single Cr adatom on suspended graphene with a 555-777 divacancy (3 pentagons, 3 heptagons); r2SCAN+rVV10 (remark: this method missed its lab check); depth of the deepest binding site below the free-atom energy (positive if bound): 1.68 eV; saddle-point energy for permeation relative to the free atom: 1.58 eV; E<sub>f</sub> at the lowest-energy site (μ_Cr = bulk Cr): 2.07 eV; ΔE<sub>TS</sub> for passing through the sheet (ref. bulk Cr): 5.33 eV; energy at the most stable site relative to an adatom on the pristine sheet: -1.26 eV; energy difference between the penetration transition state and an adatom on the pristine sheet, positive if the transition state is higher: 2.00 eV
gaseous MnBr(CO), name: bromo(carbonyl)manganese; CCSD(T)//ωB97X-D3(BJ) (remark: not checked against measurements; spin-contaminated); vertical ionisation energy (VIE): 7.39 eV; adiabatic ionization energy (AIE): 6.92 eV; VEA: 1.15 eV
polar dissociation of an isolated GeH<sub>2</sub>(NH<sub>3</sub>) molecule to GeH(NH<sub>3</sub>)⁺ and H⁻ by electron impact; r2SCAN-D4//ωB97X-D3(BJ) (remark: not checked against measurements); 0 K thermochemical threshold energy: 8.74 eV
gas-phase dissociative electron attachment e⁻ + IrMeCl → IrCl⁻ + CH3; CCSD(T)//ωB97X-D3(BJ) (remark: not checked against measurements; a ground state's spin is unsure); 0 K thermochemical threshold energy: 0.69 eV
bare Mo(110), C atom (in C2H5; bonded to 2 H and C, and to 3 Mo of the surface) of reacted EtI (split into C2H5 (on Mo) and I (on Mo)), coverage 0.89 per nm²; r2SCAN on r2SCAN+rVV10 geometries (remark: other products may be lower); Bader charge on C in the ground state: -0.50 e; Bader charge of C with the core hole (hole charge included): -1.21 e; Bader electrons gained by the adsorbate upon core-hole creation (overestimates the charge transfer): 0.66
clean W(110), C atom (bonded to H, 2 C and Hf; one of 5 alike) of intact adsorbed HfCp(NMe2)3, θ = 0.88 nm⁻²; r2SCAN ΔSCF on r2SCAN+rVV10 geometries (remark: not checked against measurements); initial-state part of the C 1s shift (relative to C bonded to H, 2 C and Hf in gaseous HfCp(NMe2)3, after adding the adsorbate-free surface's work function): 1.89 eV
cyclo[C(CC)CHCHCCHCH] adsorbed on Ru(10-11); rev-vdW-DF2; adsorbate net charge from Bader charge analysis: -1.28 e; ΔWF on adsorption, 0.93 nm² per adsorbate: -0.67 eV; highest unscaled harmonic adsorbate frequency ω<sub>max</sub>: 3076 cm^-1
the Σ67 (972)[-111] symmetric tilt grain boundary in fcc Ir; r2SCAN (remark: this method missed its lab check); excess energy of the grain boundary per unit area: 1.928 J m-2; area-normalised excess volume: 0.39 Å
amorphous In-Ga-Zn oxide (In:Ga:Zn = 1:1:2), In atom (bonded to 5 O at 2.10 to 2.19 Å), defect-free, quenched sample 3; HSE06 on r2SCAN geometries (remark: such values missed their lab check, which had only other elements; a learned potential made the glass); C_Q(¹¹⁵In): 189 MHz
polar orthorhombic (Pca21) ZrO2 with Ce on 6.25% of the cation sites, (001) film at +2% biaxial strain, one quasi-random Zr30Ce2O64 cell; r2SCAN (remark: not checked against measurements); lattice constant a: 5.411 Å; unit-cell dimension along the b axis: 5.200 Å; unit-cell edge c: 5.069 Å
conversion of surface-bound cyclo[C(CH<sub>3</sub>)(SiH<sub>3</sub>)CHCHCHCH] to surface-bound cyclo[C(CH<sub>3</sub>)(SiH<sub>2</sub>)CHCHCHCH] and one hydrogen adatom on the scandium/silicon-terminated (010) face of ScSi (cell edges c < a < b); optB88-vdW//rev-vdW-DF2 (remark: the same calculation in rev-vdW-DF2 missed its lab check; the program warned about an electronic state; it probably has a faster way to split); transition-state energy relative to the adsorbed reactant: 0.29 eV; TS energy vs. gas-phase reactant: -1.89 eV
gas-phase reaction ZrCp2Cl2 + H2O → ZrCp2Cl(OH) + HCl; ωB97M(2)//PBE0-D3(BJ) (remark: not checked against measurements; the saddle lies below the separated products; the barrier from the reactants' complex may be much higher); one-step enthalpic barrier at 298 K, measured from the isolated reactants: 29.6 kJ/mol
product complex of the gas-phase reaction HfI4 + Si(OCH3)(OSiH3)3 → Hf(OSi(OSiH3)3)I3 + CH3I, singlet; second reactant: a molecular model of a methoxy group; surface modeled: silica; ωB97X-D3(BJ); hafnium–iodine distance for the bond that the reaction cleaves: 3.00 Å; Mayer bond index of the Hf-I bond that the reaction cleaves: 0.46; carbon–oxygen distance for the bond that the reaction cleaves: 3.25 Å; Mayer bond index of the C-O bond that the reaction cleaves: 0.00; Hf-O internuclear distance for the bond formed in going from reactants to products: 2.00 Å; Mayer bond index of the Hf-O bond that the reaction creates: 0.95
exchange reaction GaF<sub>3</sub>(g) + TiCl<sub>4</sub>(g) → GaClF<sub>2</sub>(g) + TiCl<sub>3</sub>F(g); r2SCAN-D4//ωB97X-D3(BJ) (remark: not checked against measurements); ΔH<sub>r</sub>(T = 298 K): -59.2 kJ/mol
the gas-phase reaction Rh(EtCp)(C2H4)2 + H2 → RhH(C2H4)2 + EtCpH; r2SCAN-D4//PBE0-D3(BJ) (remark: not checked against measurements; the saddle lies below the separated products; oxidative addition wasn't searched); one-step enthalpic barrier at 298 K, measured from the isolated reactants: 149.2 kJ/mol
one Pt atom on free-standing monolayer 1H-MoS2 with two neighbouring S vacancies in the upper face; rev-vdW-DF2 on r2SCAN+rVV10 geometries (remark: the same calculation in r2SCAN+rVV10 missed its lab check); depth of the deepest binding site below the free-atom energy (positive if bound): 5.68 eV; saddle-point energy for permeation relative to the free atom: -1.42 eV; energy at the most stable site relative to an adatom on the pristine sheet: -2.59 eV; energy difference between the penetration transition state and an adatom on the pristine sheet, positive if the transition state is higher: 1.66 eV